First-principles data

| Formula | Space group | Functional | Remark | Energy of mixing ΔE_mix (reference states: MgB2S4 and MgB2Se4, both in space group I4/m) [meV/atom] |
|---|---|---|---|---|
| MgB2Se2S2 | Cm | B3LYP+SOC | doubtful: it includes the strain energy of another functional's geometry | 7.111 |
| MgB2Se3S | Cm | DFT-HSE06 | doubtful: it includes the strain energy of another functional's geometry | 3.229 |